HSE06 predicts that N substituting for O, with H added, near the a-HfO2/a-InGa3Zn2O8 interface (depth in a-InGa3Zn2O8 = 6.4 Å, relative to interface 1) (remark: one site in one model; a metastable level; the passivant doesn't stay bonded at the defect; includes a wider rearrangement of the stack; its depth differs with its charge; this method missed its lab check) has an E_t − E_v (+2/+1), a-InGa3Zn2O8 of 1.49 eV.